Simulation summary

compound, system, theory, remark, d(H–O) of the new bond in the product [Å]
"SiOCH, modeled as methylated amorphous SiO2 with 2.8 Si-CH3 and 1.4 OH per nm²", "reaction C4H12NSi* + H2 → C4H13NSi + H* at a full inhibitor layer of bis(dimethylamino)dimethylsilane (bound by SiMe2(NMe2)2 + H* → SiC4H12N* + C2H7N; 0.7 per nm²), lateral cell area: 1.45 nm²", r2SCAN+rVV10, one patch of a glass that a learned potential made; the slab may have a lower form, 0.96